r2SCAN gives IrNi8Y3 (space group R-3m, no. 166) a calculated electronic band gap of 0.0 eV.
r2SCAN+U predicts that Ca2Cr2O7 (space group C2/m, no. 12) has an E_hull of 91 meV/atom and a density of 3.08 g/cm³.
r2SCAN+rVV10 shifted to the HSE06 gap gives BaS2Sr (space group P63/mmc, no. 194) an energy at which direct absorption first reaches 1 per micrometre of 3.56 eV, a calculated optical absorption onset relative to E_g of 0.46 eV, an energy at which direct absorption first reaches 10 per micrometre of 3.79 eV, a coefficient of direct absorption for 589 nm light of 0.00 per μm and an ideal solar cell efficiency for a 0.5 μm thick absorber with direct absorption only of 0.9 %.
r2SCAN+rVV10 gives PoRb3Se3Ta (space group R3m, no. 160) an effective mass of holes in the a–b plane of 3.3 m0 and a m_h* along c of 1.6 m0.